gaseous AlMe(OAc)⁺, singlet, cation of: (acetato)(methyl)aluminium
functional: ωB97X-D3(BJ)
Hirshfeld charge on Al: 0.92 e
q_Hirshfeld(CH₃): 0.01 e
Hirshfeld charge on the acetato ligand: 0.07 e

gaseous AlMe2Cl⁺, doublet, cation of: chlorodimethylaluminium (DMAC)
functional: ωB97X-D3(BJ)
Hirshfeld charge on Al: 0.73 e
least positive methyl ligand charge (Hirshfeld): 0.04 e
most positive net charge on a single CH3 ligand from Hirshfeld population analysis: 0.30 e
Hirshfeld charge on Cl: -0.07 e
integrated spin density on the Al atom (Hirshfeld partitioning): 0.12
minimum Hirshfeld spin population on a single methyl ligand: 0.15

gaseous AlCl(NHMe), name: chloro(methylamido)aluminium
functional: ωB97X-D3(BJ)
Hirshfeld charge on Al: 0.40 e
Hirshfeld charge on Cl: -0.23 e
Hirshfeld charge on the methylamido ligand: -0.17 e
integrated spin density on the Al atom (Hirshfeld partitioning): 0.83
integrated spin density on the Cl atom (Hirshfeld partitioning): 0.09
Hirshfeld spin population on the methylamido ligand: 0.08

gaseous AlMe(OMe)⁺, singlet, cation of: methoxo(methyl)aluminium
functional: ωB97X-D3(BJ)
Hirshfeld charge on Al: 1.01 e
q_Hirshfeld(CH₃): 0.06 e
methoxy group Hirshfeld charge q(OMe): -0.08 e

gaseous AlMeBr, name: bromo(methyl)aluminium
functional: ωB97X-D3(BJ)
Hirshfeld charge on Al: 0.37 e
q_Hirshfeld(CH₃): -0.15 e
Hirshfeld charge on Br: -0.22 e
integrated spin density on the Al atom (Hirshfeld partitioning): 0.76
Hirshfeld spin population ρs(CH₃): 0.15
integrated spin density on the Br atom (Hirshfeld partitioning): 0.10

gaseous AlH2I⁺, doublet, cation of: dihydridoiodoaluminium
functional: ωB97X-D3(BJ)
Hirshfeld charge on Al: 0.67 e
Hirshfeld net atomic charge on each hydrogen: -0.08 e
Hirshfeld charge on I: 0.50 e
integrated spin density on the Al atom (Hirshfeld partitioning): 0.02
Hirshfeld spin population per H atom: 0.02
integrated spin density on the I atom (Hirshfeld partitioning): 0.94

gaseous AlFBr2, name: dibromofluoroaluminium
functional: ωB97X-D3(BJ)
Hirshfeld charge on Al: 0.58 e
Hirshfeld charge on F: -0.29 e
Hirshfeld net atomic charge on each bromine: -0.14 e

gaseous AlCl2(dmp)⁻, doublet, anion of: dichloro(3-dimethylaminopropyl)aluminium
functional: ωB97X-D3(BJ)
remark: the ion is at best metastable
Hirshfeld charge on Al: 0.13 e
least positive Hirshfeld charge at a single Cl center: -0.41 e
max. Hirshfeld charge on one Cl atom: -0.35 e
Hirshfeld charge on the 3-dimethylaminopropyl ligand: -0.36 e
integrated spin density on the Al atom (Hirshfeld partitioning): 0.67
lowest Hirshfeld spin population on a single Cl atom: 0.05

gaseous Al(NH2)2⁻, singlet, anion of: diamidoaluminium
functional: ωB97X-D3(BJ)
Hirshfeld charge on Al: -0.26 e
Hirshfeld charge on each NH2 ligand: -0.37 e

gaseous Al(iPr)2, name: diisopropylaluminium
functional: ωB97X-D3(BJ)
Hirshfeld charge on Al: 0.35 e
Hirshfeld charge on each isopropyl ligand: -0.18 e
integrated spin density on the Al atom (Hirshfeld partitioning): 0.75
Hirshfeld spin population on each isopropyl ligand: 0.13

gaseous Al(SH)3⁻, doublet, anion of: tris(sulfanyl)aluminium
functional: ωB97X-D3(BJ)
Hirshfeld charge on Al: 0.03 e
Hirshfeld charge on each SH ligand: -0.34 e
integrated spin density on the Al atom (Hirshfeld partitioning): 0.72
Hirshfeld spin population on each sulfanyl ligand: 0.09

gaseous AlCl3(NH3)⁺, doublet, cation of: amminetrichloroaluminium
functional: ωB97X-D3(BJ)
Hirshfeld charge on Al: 0.52 e
least positive Hirshfeld charge at a single Cl center: -0.12 e
max. Hirshfeld charge on one Cl atom: 0.08 e
Hirshfeld charge on the NH3 ligand: 0.45 e
integrated spin density on the Al atom (Hirshfeld partitioning): 0.01
lowest Hirshfeld spin population on a single Cl atom: 0.00

gaseous Al(iPr)2⁻, singlet, anion of: diisopropylaluminium
functional: ωB97X-D3(BJ)
Hirshfeld charge on Al: -0.13 e
Hirshfeld charge on each isopropyl ligand: -0.43 e

gaseous AlH3(NCMe)⁺, doublet, cation of: (acetonitrile)trihydridoaluminium
functional: ωB97X-D3(BJ)
Hirshfeld charge on Al: 0.63 e
lowest Hirshfeld charge on a terminal H atom bonded to the central Al: -0.10 e
highest Hirshfeld atomic charge of a terminal hydrogen bound to the central aluminum: 0.01 e
Hirshfeld charge on the acetonitrile ligand: 0.45 e
integrated spin density on the Al atom (Hirshfeld partitioning): 0.34
lowest Hirshfeld spin population among terminal H ligands on the Al center: 0.00

gaseous AlEt2Cl⁺, doublet, cation of: chlorodiethylaluminium
functional: ωB97X-D3(BJ)
Hirshfeld charge on Al: 0.67 e
least positive Hirshfeld charge on one ethyl ligand: 0.06 e
most positive Hirshfeld charge on one ethyl ligand: 0.38 e
Hirshfeld charge on Cl: -0.10 e
integrated spin density on the Al atom (Hirshfeld partitioning): 0.12
lowest Hirshfeld spin population on one ethyl ligand: 0.15

gaseous AlCl(OEt)⁻, singlet, anion of: chloro(ethoxo)aluminium
functional: ωB97X-D3(BJ)
Hirshfeld charge on Al: -0.12 e
Hirshfeld charge on Cl: -0.43 e
sum of Hirshfeld atomic charges over the ethoxo ligand: -0.45 e

gaseous AlCl3(NHMe2)⁺, doublet, in loosely held pieces, cation of: trichloro(dimethylamine)aluminium
functional: ωB97X-D3(BJ)
Hirshfeld charge on Al: 0.58 e
least positive Hirshfeld charge at a single Cl center: -0.16 e
max. Hirshfeld charge on one Cl atom: -0.12 e
integrated spin density on the Al atom (Hirshfeld partitioning): 0.00
Hirshfeld spin population per Cl atom: 0.00

gaseous AlMe2(CF3), name: dimethyl(trifluoromethyl)aluminium
functional: ωB97X-D3(BJ)
Hirshfeld charge on Al: 0.60 e
net Hirshfeld charge of each methyl (CH3) ligand: -0.16 e
Hirshfeld partial charge of the trifluoromethyl (CF₃) ligand: -0.28 e

gaseous AlFCl⁺, singlet, cation of: chlorofluoroaluminium
functional: ωB97X-D3(BJ)
Hirshfeld charge on Al: 1.16 e
Hirshfeld charge on F: -0.20 e
Hirshfeld charge on Cl: 0.04 e

gaseous AlMeBr2⁺, doublet, cation of: dibromo(methyl)aluminium
functional: ωB97X-D3(BJ)
Hirshfeld charge on Al: 0.67 e
q_Hirshfeld(CH₃): 0.01 e
Hirshfeld net atomic charge on each bromine: 0.16 e
integrated spin density on the Al atom (Hirshfeld partitioning): 0.01
Hirshfeld spin population ρs(CH₃): 0.00
Hirshfeld spin population per Br atom: 0.49

gaseous AlMe(OiPr)⁻, singlet, anion of: isopropoxo(methyl)aluminium
functional: ωB97X-D3(BJ)
Hirshfeld charge on Al: -0.15 e
q_Hirshfeld(CH₃): -0.39 e
net Hirshfeld charge on the OiPr ligand: -0.47 e

gaseous Al(NH3)⁺, singlet, cation of: amminealuminium
functional: ωB97X-D3(BJ)
Hirshfeld charge on Al: 0.63 e
Hirshfeld charge on the NH3 ligand: 0.37 e

gaseous Al(NMe2)3, name: tris(dimethylamido)aluminium
functional: ωB97X-D3(BJ)
Hirshfeld charge on Al: 0.58 e
Hirshfeld charge on each NMe2 ligand: -0.19 e

gaseous AlF3(OMe2), name: (dimethyl ether)trifluoroaluminium
functional: ωB97X-D3(BJ)
Hirshfeld charge on Al: 0.59 e
Hirshfeld net atomic charge on each fluorine: -0.32 e
Hirshfeld charge on the dimethyl ether ligand: 0.36 e

gaseous AlMe2(NHtBu)⁻, doublet, anion of: (tert-butylamido)dimethylaluminium
functional: ωB97X-D3(BJ)
remark: the ion is at best metastable
Hirshfeld charge on Al: 0.09 e
net Hirshfeld charge of each methyl (CH3) ligand: -0.35 e
Hirshfeld charge on the tert-butylamido ligand: -0.40 e
integrated spin density on the Al atom (Hirshfeld partitioning): 0.69
Hirshfeld ρs per Me ligand: 0.08
Hirshfeld spin population on the tert-butylamido ligand: 0.13

gaseous AlBr, name: aluminium monobromide
functional: ωB97X-D3(BJ)
Hirshfeld charge on Al: 0.24 e
Hirshfeld charge on Br: -0.24 e

gaseous AlCl(OtBu)⁺, singlet, rearranged, cation of: (tert-butoxo)chloroaluminium
functional: ωB97X-D3(BJ)
Hirshfeld charge on Al: 0.82 e
Hirshfeld charge on Cl: -0.05 e

gaseous AlF3(py)⁺, doublet, cation of: trifluoro(pyridine)aluminium
functional: ωB97X-D3(BJ)
Hirshfeld charge on Al: 0.66 e
Hirshfeld net atomic charge on each fluorine: -0.30 e
Hirshfeld charge on the pyridine ligand: 1.24 e
integrated spin density on the Al atom (Hirshfeld partitioning): 0.00
Hirshfeld spin population per F atom: 0.00
Hirshfeld spin population on the pyridine ligand: 1

gaseous AlF2⁺, singlet, cation of: aluminium difluoride
functional: ωB97X-D3(BJ)
Hirshfeld charge on Al: 1.38 e
Hirshfeld net atomic charge on each fluorine: -0.19 e

gaseous AlMe3⁻, doublet, anion of: trimethylaluminium (TMA)
functional: ωB97X-D3(BJ)
remark: the ion is at best metastable
Hirshfeld charge on Al: 0.06 e
net Hirshfeld charge of each methyl (CH3) ligand: -0.35 e
integrated spin density on the Al atom (Hirshfeld partitioning): 0.76
Hirshfeld ρs per Me ligand: 0.08

gaseous AlH2(NH2)⁻, doublet, anion of: amidodihydridoaluminium
functional: ωB97X-D3(BJ)
remark: the ion is at best metastable
Hirshfeld charge on Al: -0.17 e
q_Hirshfeld of each terminal H on the central Al: -0.24 e
Hirshfeld charge on the NH2 ligand: -0.35 e
integrated spin density on the Al atom (Hirshfeld partitioning): 0.82
Hirshfeld atomic spin population of each lone hydrogen atom on the central aluminum: 0.05
Hirshfeld spin on NH2: 0.09

gaseous AlEt3⁺, doublet, cation of: triethylaluminium
functional: ωB97X-D3(BJ)
Hirshfeld charge on Al: 0.69 e
least positive Hirshfeld charge on one ethyl ligand: -0.02 e
most positive Hirshfeld charge on one ethyl ligand: 0.35 e
integrated spin density on the Al atom (Hirshfeld partitioning): 0.12
lowest Hirshfeld spin population on one ethyl ligand: 0.07
highest Hirshfeld spin population on one ethyl ligand: 0.75